- 4H-SiC (P63mc), Nb_Si center, 1×10²⁰ neutral defects per cm³ on Si k sites of the 4H polytype, 1 unpaired electron each: HSE06 (partly with r2SCAN force constants) + T-matrix and Boltzmann transport (remark: the same calculation in r2SCAN missed its lab check; leaves out scattering by the defect's spin or reorientation; rough, as its electronic state depends on the k-points; the force constants are rough) 300 K lattice thermal conductivity k_⊥c 133 W/mK, c-axis lattice thermal conductivity κ_L at room temperature 122 W/mK